Relaxed structures from a DFT study of C on Si's site near the interface of SiO2 on 4H-SiC(1-100)

They can include metastable forms and reference structures, such as a clean host or a free molecule. Learned potentials proposed many of the starting structures, and made any amorphous part.

A periodic cell (C81H4O69Si111, charge -2), relaxed in HSE06:
265
Lattice="12.3112 0 0 0 10.0772 0 -0.1149 0.7693 25.09" pbc="T T T"
Si 7.561 5.172 0.202
C 7.774 7.071 0.241
H 3.101 10.011 0.193
Si 1.652 5.296 0.279
C 1.539 7.186 0.279
Si 10.795 5.15 0.378
C 4.65 6.981 0.376
C 10.77 7.042 0.386
C 4.648 5.491 1.009
Si 6.09 2.723 1.107
Si 3.126 2.858 1.065
C 5.996 4.621 1.066
C 9.158 4.556 1.14
Si 6.188 7.764 1.145
Si 0.049 2.668 1.156
Si 9.209 2.715 1.233
C 0.085 4.551 1.163
C 3.235 4.748 1.185
Si 3.105 7.744 1.194
Si 0.013 7.759 1.192
Si 9.237 7.756 1.221
C 3.098 9.621 1.219
C 6.209 9.644 1.23
C 12.283 9.646 1.215
C 9.228 9.66 1.212
Si 1.558 0.22 2.041
Si 4.631 0.218 2.044
C 1.601 2.123 2.019
C 4.586 2.108 2.022
Si 7.698 0.215 2.115
Si 10.766 0.202 2.103
C 7.651 2.117 2.065
C 10.786 2.099 2.071
Si 6.019 5.269 2.824
Si 0.027 5.208 2.94
Si 9.181 5.219 2.926
Si 3.136 5.28 2.94
C 6.195 7.146 2.929
C 0.004 7.112 2.958
C 9.236 7.12 2.974
C 3.077 7.159 2.981
Si 1.558 2.735 3.8
Si 4.601 2.723 3.801
Si 7.668 2.75 3.821
Si 10.775 2.724 3.827
C 7.648 4.624 3.819
C 10.76 4.609 3.81
Si 10.778 7.742 3.839
Si 1.539 7.763 3.838
Si 4.636 7.77 3.805
Si 7.7 7.754 3.839
C 1.531 9.655 3.832
C 4.625 9.659 3.835
C 1.553 4.617 3.853
C 4.604 4.591 3.865
C 7.709 9.646 3.876
C 10.77 9.636 3.866
Si 0.002 0.205 4.718
Si 3.075 0.201 4.704
Si 6.157 0.207 4.715
Si 9.238 0.206 4.736
C 0.005 2.1 4.707
C 3.07 2.09 4.709
C 6.144 2.093 4.7
C 9.229 2.101 4.715
Si 1.531 5.238 5.609
Si 4.613 5.234 5.596
Si 7.68 5.237 5.576
Si 10.762 5.235 5.585
C 1.53 7.135 5.629
C 4.621 7.134 5.602
C 7.697 7.134 5.619
C 10.771 7.128 5.621
Si -0.01 2.722 6.471
Si 3.065 2.72 6.464
Si 6.148 2.721 6.452
Si 9.233 2.724 6.479
C -0.021 4.61 6.504
C 3.071 4.609 6.513
C 6.146 4.606 6.484
C 9.23 4.611 6.489
Si -0.01 7.755 6.504
Si 3.08 7.752 6.487
Si 6.157 7.756 6.48
Si 9.233 7.756 6.494
C -0.007 9.644 6.503
C 3.068 9.642 6.491
C 6.155 9.645 6.494
C 9.241 9.647 6.513
C 4.611 2.09 7.329
C 1.517 2.091 7.359
C 7.689 2.093 7.354
C 10.774 2.102 7.395
Si 1.528 10.275 7.371
Si 4.611 10.272 7.351
Si 7.695 10.277 7.366
Si 10.775 10.281 7.391
Si 6.143 5.235 8.235
Si -0.034 5.236 8.276
Si 3.068 5.233 8.282
Si 9.228 5.239 8.256
C -0.022 7.13 8.297
C 3.077 7.127 8.283
C 6.162 7.127 8.257
C 9.231 7.133 8.277
Si 1.503 2.707 9.118
Si 4.611 2.715 9.071
Si 7.683 2.719 9.112
C 7.676 4.605 9.102
Si 4.638 7.741 9.142
Si 7.693 7.758 9.148
C 4.613 9.625 9.125
C 7.699 9.644 9.145
Si 10.769 2.724 9.175
C 1.502 4.597 9.154
C 4.625 4.604 9.174
C 10.743 4.615 9.217
Si 1.529 7.752 9.152
Si 10.748 7.758 9.182
C 1.517 9.639 9.158
C 10.775 9.649 9.177
C 3.069 2.055 9.908
C 6.127 2.079 9.954
C 9.214 2.09 10.018
Si 3.076 10.235 10.002
Si 6.146 10.273 9.984
Si 9.233 10.284 10.035
C 0.001 2.106 10.104
Si -0.007 10.279 10.077
Si 7.662 5.241 10.841
Si 1.49 5.241 10.912
C 1.529 7.132 10.934
C 4.677 7.12 10.933
C 7.693 7.141 10.935
Si 4.659 5.226 10.975
Si 10.725 5.264 11.015
C 10.722 7.158 10.994
Si 3.046 2.706 11.599
Si 6.08 2.682 11.7
C 3.042 4.593 11.74
Si 9.221 2.693 11.785
C 9.128 4.572 11.79
Si 3.121 7.7 11.77
Si -0.02 7.767 11.804
Si 6.187 7.811 11.822
C 3.086 9.574 11.792
C 6.15 9.685 11.754
C 9.231 9.703 11.826
Si -0.003 2.756 11.911
C 6.218 4.554 11.852
C -0.038 4.653 11.925
Si 9.184 7.827 11.863
C -0.008 9.631 11.878
C 1.624 2.057 12.64
C 4.525 2.1 12.584
C 7.615 2.126 12.627
Si 4.604 10.287 12.64
C 10.747 2.089 12.708
Si 1.578 10.228 12.68
Si 7.66 10.337 12.658
Si 10.769 10.293 12.774
O 8.698 4.943 13.146
O 3.284 6.925 13.225
O 12.243 7.106 13.305
Si 2.984 5.337 13.439
Si 7.155 4.444 13.512
O 6.393 7.508 13.452
O 8.979 7.572 13.495
Si 0.079 5.511 13.607
H 10.683 2.475 13.733
O 2.123 2.531 13.923
O 7.324 2.833 13.868
H 4.645 9.839 14.047
Si 3.761 2.782 14.114
O 1.56 5.252 14.185
O 1.723 9.73 14.217
O 7.62 9.73 14.174
O 3.991 4.406 14.321
Si 7.665 8.103 14.32
O 10.803 9.806 14.34
O 6.612 5.099 14.85
O 11.373 5.101 14.792
O 4.176 2.085 15.484
O 2.775 7.748 15.734
Si 1.744 9.004 15.657
O 7.659 7.815 15.909
O 0.222 8.509 15.933
Si 11.172 9.398 15.867
Si 11.301 4.666 16.349
O 10.997 3.078 16.398
Si 6.062 5.159 16.366
O 5.048 6.421 16.431
O 9.946 8.68 16.606
O 11.531 0.617 16.728
Si 3.961 7.531 16.831
O 2.257 10.094 16.752
Si 4.144 2.832 16.922
O 5.415 3.803 16.959
O 2.875 3.808 17.099
O 0.403 4.915 17.124
O 10.072 5.396 17.078
O 4.599 9.028 17.083
O 7.374 5.266 17.247
Si 8.495 8.334 17.238
Si 11.625 2.018 17.448
Si 3.562 10.136 17.729
O 0.837 2.429 17.785
O 4.149 1.559 17.925
Si 1.466 3.922 17.873
Si 8.749 5.495 18.009
O 7.739 9.599 17.958
O 3.231 7.104 18.208
O 8.665 7.109 18.317
O 10.849 2.049 18.848
O 8.8 4.317 19.134
O 3.163 9.577 19.188
O 1.747 4.377 19.379
Si 7.936 10.158 19.514
Si 3.288 7.994 19.571
O 9.503 9.738 19.656
O 7.773 1.746 19.758
O 4.758 7.75 20.159
Si 8.442 3.209 20.311
Si 11.143 2.115 20.449
O 2.002 7.614 20.425
O 11.631 8.133 20.394
O 6.928 9.268 20.46
O 0.002 3.12 20.811
Si 10.607 9.344 20.774
Si 1.093 4.307 20.877
O 11.471 10.703 20.993
O 9.775 2.698 21.064
O 0.329 5.738 21.081
Si 0.569 7.334 21.112
Si 6.061 7.99 21.081
O 6.933 6.628 21.163
O 7.722 4.156 21.434
O 2.16 3.897 21.979
O 9.632 8.974 21.991
Si 7.742 5.628 22.17
O 9.188 6.424 22.342
O 0.633 7.93 22.593
O 5.515 8.201 22.562
O 4.194 5.302 23.058
Si 9.34 7.865 23.103
O 3.001 8.852 23.199
Si 2.892 4.536 23.332
O 7.316 5.473 23.723
Si 4.526 8.662 23.732
Si 1.46 8.765 23.691
O 0.818 10.286 23.713
O 7.677 0.877 23.907
O 10.532 0.863 23.928
O 1.606 5.475 23.875
O 5.043 10.246 23.874
O 7.988 8.239 23.951
H 10.71 5.505 24.055
O 10.629 8.091 24.063
O 2.956 3.333 24.544
Si 6.189 1.037 24.609
Si 12.032 1.034 24.585
Si 9.101 1.204 24.633
O -0.052 2.649 24.778
O 5.945 2.643 24.768
O 9.114 2.825 24.829

A periodic cell (C81H4O69Si111, charge -2), relaxed in HSE06:
265
Lattice="12.3112 0 0 0 10.0772 0 -0.1149 0.7693 25.09" pbc="T T T"
C 7.718 7.099 0.079
Si 7.507 5.203 0.202
H 3.05 9.927 0.213
Si 1.621 5.284 0.3
C 1.504 7.171 0.295
Si 10.747 5.135 0.387
C 10.718 7.028 0.365
Si 5.985 7.877 0.409
C 4.573 6.729 0.775
C 4.575 5.372 0.911
Si 3.088 2.804 1.112
C 6.128 9.698 1.056
Si 0.014 2.652 1.179
Si 6.076 2.768 1.198
C 0.049 4.539 1.177
C 9.103 4.561 1.155
C 5.946 4.652 1.159
Si 12.273 7.742 1.197
Si 9.148 7.755 1.171
C 3.067 9.557 1.245
C 12.24 9.629 1.227
C 9.182 9.657 1.19
Si 9.175 2.714 1.255
C 3.2 4.694 1.257
Si 3.035 7.665 1.269
Si 4.609 0.186 2.022
C 1.563 2.085 2.044
C 4.563 2.084 2.039
Si 1.52 0.178 2.062
Si 7.621 0.175 2.065
Si 10.717 0.188 2.108
C 7.624 2.099 2.094
C 10.75 2.091 2.092
Si 9.159 5.222 2.933
C 9.184 7.116 2.945
Si -0.015 5.198 2.954
Si 3.058 5.246 3.03
Si 6.111 5.291 2.976
C 12.274 7.099 2.97
C 3.013 7.124 3.063
C 6.143 7.104 3.058
Si 1.52 2.699 3.825
Si 4.573 2.709 3.82
Si 7.654 2.712 3.849
Si 10.742 2.709 3.845
C 10.728 4.597 3.824
Si 4.627 7.74 3.83
Si 7.629 7.732 3.834
Si 10.725 7.729 3.833
C 4.597 9.641 3.825
C 7.659 9.632 3.847
C 1.503 4.585 3.879
C 4.587 4.587 3.881
C 7.656 4.59 3.853
Si 1.486 7.744 3.882
C 1.492 9.635 3.853
C 10.729 9.621 3.868
Si 3.052 0.18 4.706
Si 6.122 0.186 4.711
Si 9.191 0.184 4.729
Si 12.271 0.187 4.73
C 3.042 2.075 4.725
C 6.115 2.08 4.716
C 9.205 2.08 4.737
C 12.28 2.082 4.726
Si 1.497 5.226 5.641
Si 4.586 5.237 5.621
Si 7.663 5.241 5.608
Si 10.732 5.229 5.6
C 4.576 7.129 5.646
C 7.69 7.129 5.646
C 10.737 7.119 5.624
C 1.487 7.119 5.665
Si 3.038 2.707 6.48
Si 6.123 2.711 6.466
Si 9.208 2.71 6.498
Si 12.271 2.709 6.489
C 3.043 4.597 6.529
C 6.123 4.598 6.497
C 9.208 4.597 6.506
C 12.258 4.597 6.519
Si 3.047 7.742 6.514
Si 6.133 7.743 6.488
Si 9.208 7.748 6.513
Si 12.262 7.743 6.522
C 3.04 9.632 6.499
C 6.129 9.634 6.496
C 9.209 9.637 6.515
C 12.271 9.633 6.514
C 4.585 2.08 7.34
C 1.489 2.081 7.371
C 7.662 2.083 7.367
C 10.747 2.091 7.411
Si 1.5 10.265 7.377
Si 4.587 10.261 7.355
Si 7.667 10.267 7.371
Si 10.743 10.271 7.398
Si 6.122 5.23 8.247
Si 3.046 5.226 8.297
Si 9.209 5.233 8.272
Si 12.252 5.228 8.291
C 3.049 7.12 8.307
C 6.143 7.121 8.27
C 9.215 7.126 8.297
C 12.261 7.121 8.314
Si 1.481 2.7 9.128
Si 4.59 2.708 9.08
Si 7.661 2.712 9.122
C 7.656 4.599 9.113
C 4.593 9.619 9.13
Si 10.748 2.717 9.188
C 1.48 4.59 9.165
C 4.605 4.597 9.184
C 10.723 4.607 9.23
Si 1.503 7.746 9.167
Si 4.618 7.734 9.15
Si 7.673 7.751 9.158
Si 10.727 7.752 9.2
C 1.495 9.633 9.165
C 7.678 9.637 9.152
C 10.752 9.642 9.186
C 3.048 2.049 9.914
C 6.106 2.073 9.962
C 9.192 2.083 10.027
Si 3.056 10.23 10.006
Si 6.126 10.267 9.99
Si 9.212 10.279 10.044
C -0.019 2.1 10.115
Si -0.027 10.274 10.084
Si 7.647 5.238 10.849
Si 1.475 5.239 10.921
C 1.51 7.129 10.948
C 4.663 7.117 10.94
C 7.678 7.137 10.945
Si 4.645 5.223 10.983
Si 10.711 5.261 11.025
C 10.709 7.154 11.009
Si 3.032 2.706 11.603
Si 6.065 2.678 11.706
C 3.029 4.591 11.744
Si 9.206 2.689 11.79
C 9.116 4.568 11.793
Si 3.106 7.698 11.774
Si -0.035 7.765 11.819
Si 6.172 7.807 11.829
C 3.071 9.572 11.794
C 6.135 9.681 11.76
C 9.219 9.7 11.837
Si -0.019 2.758 11.919
C 6.205 4.55 11.861
C -0.051 4.653 11.933
Si 9.172 7.824 11.869
C -0.019 9.63 11.886
C 1.61 2.064 12.644
C 4.51 2.097 12.587
C 7.6 2.122 12.633
Si 4.589 10.284 12.644
C 10.732 2.092 12.712
Si 1.568 10.239 12.679
Si 7.647 10.333 12.663
Si 10.761 10.298 12.781
O 8.693 4.936 13.149
O 3.277 6.921 13.224
O 12.229 7.105 13.322
Si 2.978 5.335 13.442
Si 7.152 4.438 13.515
O 6.382 7.505 13.459
O 8.973 7.567 13.499
Si 0.074 5.508 13.614
H 10.665 2.476 13.738
O 2.113 2.537 13.927
O 7.312 2.828 13.874
Si 3.752 2.783 14.116
H 4.63 9.837 14.05
O 1.556 5.254 14.191
O 7.61 9.725 14.178
O 1.734 9.783 14.224
O 3.989 4.407 14.321
Si 7.658 8.098 14.319
O 10.833 9.837 14.354
O 11.377 5.081 14.798
O 6.638 5.101 14.857
O 4.18 2.09 15.483
O 2.828 7.79 15.666
Si 1.79 9.039 15.65
O 7.671 7.808 15.905
O 0.275 8.543 15.939
Si 11.211 9.401 15.87
O 11.004 3.071 16.418
Si 11.315 4.658 16.357
Si 6.089 5.167 16.37
O 5.075 6.427 16.405
O 10.015 8.587 16.544
O 11.489 0.601 16.796
Si 3.996 7.551 16.773
O 2.308 10.102 16.769
Si 4.169 2.838 16.921
O 5.438 3.811 16.954
O 4.654 9.037 17.042
O 2.897 3.807 17.11
O 0.418 4.903 17.132
O 10.091 5.412 17.07
Si 8.558 8.336 17.192
O 7.391 5.276 17.266
Si 11.637 2.021 17.477
Si 3.633 10.141 17.721
O 0.861 2.416 17.777
O 7.908 9.685 17.848
O 4.205 1.566 17.923
Si 1.485 3.912 17.878
Si 8.776 5.524 18.007
O 3.21 7.127 18.121
O 8.685 7.139 18.308
O 10.897 2.121 18.895
O 8.855 4.368 19.146
O 3.284 9.564 19.187
O 1.77 4.367 19.384
Si 8.104 10.212 19.407
Si 3.425 7.965 19.498
O 9.665 9.777 19.592
O 7.89 1.781 19.697
O 4.956 7.652 19.89
Si 8.486 3.253 20.307
O 7.103 9.268 20.277
O 11.856 8.23 20.371
Si 11.178 2.182 20.498
O 2.222 7.578 20.461
Si 10.748 9.376 20.733
O 0.02 3.198 20.879
Si 1.151 4.348 20.898
Si 6.145 8.088 20.905
O 11.526 0.694 21.035
O 9.8 2.758 21.104
O 0.442 5.807 21.097
Si 0.757 7.391 21.113
O 6.923 6.729 21.301
O 7.696 4.188 21.398
O 9.765 8.884 21.896
O 2.229 3.924 21.986
O 5.379 8.722 22.133
Si 7.742 5.635 22.19
O 9.236 6.345 22.309
O 0.86 7.995 22.586
Si 9.432 7.805 23.023
O 4.26 5.222 23.206
Si 2.92 4.499 23.386
O 3.142 9.089 23.422
O 5.053 0.854 23.459
Si 4.767 9.305 23.487
O 7.319 5.444 23.741
Si 1.574 8.841 23.749
O 8.059 8.195 23.81
O 0.836 10.316 23.753
O 10.527 0.85 23.924
O 7.689 0.974 23.862
O 1.631 5.449 23.91
O 10.687 8.038 24.031
H 10.664 5.458 24.075
Si 6.201 1.321 24.497
Si 12.017 1.03 24.602
Si 9.105 1.225 24.627
O 2.908 3.289 24.594
O -0.084 2.646 24.8
O 9.138 2.841 24.849
O 6.071 2.905 24.783

A periodic cell (C80H4O69Si112), relaxed in r2SCAN:
265
Lattice="12.3112 0 0 0 10.0772 0 -0.1149 0.7693 25.09" pbc="T T T"
Si 7.67 5.159 0.24
C 7.731 7.057 0.225
C 1.492 7.168 0.185
H 2.987 10.071 0.19
Si 1.379 5.249 0.26
Si 10.719 5.132 0.359
C 10.724 7.026 0.357
Si 3.083 7.769 1.043
Si 6.132 7.826 0.974
Si 2.927 2.683 1.119
C 2.917 4.547 1.058
C 6.174 9.717 1.14
Si 12.253 2.646 1.18
Si 6.117 2.684 1.222
C 9.139 4.534 1.173
C 12.224 4.529 1.211
Si 12.284 7.741 1.155
Si 9.208 7.755 1.199
C 3.01 9.646 1.202
C 9.171 9.649 1.182
C 12.207 9.616 1.19
Si 9.184 2.688 1.26
O 6.352 4.472 1.276
Si 1.463 0.17 2.049
Si 4.58 0.206 2.001
C 4.538 2.128 1.991
Si 7.659 0.194 2.1
Si 10.711 0.171 2.103
C 1.461 2.04 2.072
C 7.638 2.092 2.116
C 10.718 2.064 2.106
Si 3.065 5.228 2.8
C 3.071 7.119 2.846
C 6.154 7.101 2.791
Si 6.155 5.233 2.946
Si 9.2 5.212 2.949
Si 12.278 5.192 2.948
C 9.217 7.105 2.95
C 12.288 7.091 2.927
C 4.604 4.592 3.738
Si 4.595 7.737 3.739
Si 1.5 2.697 3.815
Si 4.563 2.701 3.793
C 1.539 4.587 3.792
C 7.661 4.594 3.835
C 10.732 4.582 3.843
Si 1.528 7.723 3.789
Si 7.669 7.732 3.796
Si 10.761 7.726 3.835
C 1.496 9.609 3.823
C 4.596 9.633 3.784
C 7.663 9.616 3.848
Si 7.659 2.7 3.87
Si 10.74 2.694 3.858
C 10.732 9.612 3.86
Si 3.044 0.17 4.686
Si 6.117 0.178 4.705
Si 9.203 0.172 4.742
Si 12.283 0.172 4.726
C 3.042 2.071 4.693
C 6.104 2.075 4.696
C 9.2 2.071 4.743
C 12.28 2.072 4.728
C 4.602 7.12 5.542
Si 1.522 5.216 5.579
Si 4.591 5.226 5.553
Si 7.669 5.227 5.612
Si 10.745 5.219 5.61
C 1.521 7.108 5.584
C 7.669 7.116 5.58
C 10.752 7.109 5.609
Si 3.044 2.696 6.466
Si 6.119 2.699 6.465
Si 9.211 2.7 6.511
Si 12.28 2.701 6.492
C -0.026 4.59 6.489
C 3.063 4.587 6.471
C 6.117 4.589 6.457
C 9.211 4.591 6.499
Si -0.02 7.733 6.494
Si 3.061 7.734 6.465
Si 6.132 7.742 6.462
Si 9.213 7.74 6.489
C -0.028 9.621 6.5
C 3.049 9.624 6.471
C 6.129 9.627 6.477
C 9.213 9.626 6.509
C 4.586 2.072 7.331
C 1.502 2.074 7.362
C 7.66 2.076 7.361
C 10.754 2.083 7.408
Si 1.51 10.256 7.374
Si 4.587 10.254 7.353
Si 7.67 10.259 7.375
Si 10.755 10.26 7.401
Si 6.12 5.221 8.232
C 6.145 7.114 8.235
Si -0.038 5.222 8.277
Si 3.06 5.218 8.269
Si 9.214 5.226 8.274
C -0.03 7.114 8.283
C 3.066 7.113 8.257
C 9.214 7.118 8.267
Si 1.493 2.694 9.133
Si 4.593 2.701 9.085
Si 7.663 2.705 9.129
C 1.498 4.585 9.149
C 7.655 4.593 9.098
Si 4.624 7.729 9.137
Si 7.677 7.746 9.149
C 4.598 9.613 9.121
C 7.682 9.631 9.147
Si 10.757 2.711 9.195
C 4.609 4.59 9.164
C 10.737 4.603 9.214
Si 1.52 7.739 9.151
Si 10.738 7.745 9.184
C 1.507 9.626 9.156
C 10.761 9.634 9.18
C 3.056 2.045 9.922
C 6.109 2.068 9.965
C 9.198 2.078 10.026
Si 3.064 10.225 10.012
Si 6.13 10.261 9.997
C -0.009 2.096 10.116
Si -0.017 10.268 10.09
Si 9.221 10.271 10.051
Si 7.65 5.234 10.846
Si 1.49 5.234 10.922
C 1.525 7.125 10.932
C 4.668 7.112 10.925
C 7.685 7.132 10.935
Si 4.651 5.218 10.981
Si 10.728 5.256 11.024
C 10.719 7.149 10.994
Si 3.041 2.698 11.622
Si 6.069 2.675 11.72
C 3.04 4.587 11.75
Si 9.214 2.685 11.798
C 9.127 4.561 11.773
Si 3.116 7.697 11.777
Si -0.024 7.762 11.816
Si 6.178 7.801 11.83
C 3.08 9.568 11.796
C 6.142 9.675 11.764
C 9.228 9.693 11.842
Si -0.009 2.754 11.937
C 6.21 4.549 11.858
C -0.039 4.65 11.941
Si 9.181 7.816 11.875
C -0.012 9.625 11.889
C 4.52 2.089 12.603
C 7.608 2.116 12.633
C 1.617 2.049 12.659
C 10.738 2.089 12.721
Si 1.577 10.221 12.697
Si 4.597 10.275 12.659
Si 7.654 10.328 12.674
Si 10.77 10.293 12.801
O 8.704 4.943 13.146
O 3.291 6.93 13.233
O 12.243 7.105 13.32
Si 7.161 4.448 13.523
Si 3 5.338 13.457
O 6.388 7.493 13.458
O 8.979 7.56 13.507
Si 0.088 5.509 13.636
H 10.667 2.479 13.746
O 7.313 2.835 13.887
O 2.127 2.524 13.959
Si 3.771 2.777 14.14
H 4.633 9.815 14.063
O 1.575 5.253 14.203
O 1.746 9.718 14.226
O 7.614 9.719 14.188
O 4.013 4.406 14.331
Si 7.66 8.089 14.334
O 10.846 9.844 14.377
O 11.409 5.101 14.843
O 6.655 5.129 14.86
O 4.205 2.091 15.509
Si 1.79 9.016 15.68
O 2.817 7.753 15.761
O 7.658 7.817 15.926
Si 11.207 9.428 15.909
O 0.263 8.55 15.982
Si 11.362 4.701 16.415
Si 6.133 5.174 16.386
O 11.029 3.117 16.499
O 5.106 6.427 16.453
O 9.98 8.653 16.584
O 11.497 0.63 16.837
Si 4.021 7.541 16.844
O 2.319 10.122 16.753
Si 4.215 2.852 16.942
O 5.503 3.803 16.966
O 2.966 3.858 17.144
O 10.159 5.491 17.133
O 4.66 9.041 17.099
O 0.475 4.933 17.193
Si 8.52 8.379 17.221
O 7.458 5.276 17.255
Si 11.694 2.047 17.517
Si 3.625 10.163 17.731
O 0.938 2.42 17.761
Si 1.548 3.919 17.902
O 7.828 9.712 17.888
O 4.218 1.581 17.952
Si 8.814 5.575 18.03
O 3.31 7.11 18.238
O 8.662 7.185 18.346
O 11.022 2.173 18.976
O 8.89 4.431 19.194
O 3.217 9.606 19.197
O 1.83 4.302 19.446
Si 8.039 10.262 19.437
Si 3.348 8.028 19.578
O 9.603 9.834 19.602
O 7.894 1.843 19.751
O 4.802 7.788 20.229
Si 8.531 3.303 20.335
O 7.036 9.34 20.348
O 2.056 7.63 20.428
O 11.672 8.182 20.368
Si 11.244 2.193 20.584
Si 10.643 9.395 20.754
Si 1.202 4.343 20.942
O 11.481 0.669 21.099
O 9.863 2.838 21.138
O 0.167 3.102 21.075
O 0.382 5.75 21.055
Si 0.603 7.355 21.059
Si 6.098 8.211 21.094
O 7.705 4.235 21.438
O 6.874 6.811 21.432
O 9.614 8.956 21.922
O 2.397 4.142 22.055
Si 7.732 5.673 22.224
O 9.201 6.396 22.387
O 5.549 8.926 22.422
O 0.654 7.9 22.565
Si 9.348 7.878 23.063
O 2.9 9.2 23.055
Si 4.446 9.293 23.541
Si 1.406 8.843 23.614
Si 2.504 4.378 23.675
O 0.696 10.32 23.671
O 4.849 0.799 23.758
O 7.326 5.395 23.817
O 7.612 0.948 23.854
O 10.444 0.855 23.886
O 1.081 5.186 23.947
Si 4.471 6.615 23.91
O 7.966 8.194 23.919
H 10.624 5.46 24.049
O 10.63 8.12 24.029
Si 11.931 1.036 24.571
Si 9.04 1.213 24.607
Si 6.162 1.266 24.56
O 2.596 2.996 24.618
O 12.113 2.652 24.796
O 9.064 2.831 24.847
O 6.064 2.895 24.792
C 3.56 5.442 24.791
C 4.512 8.222 25.083
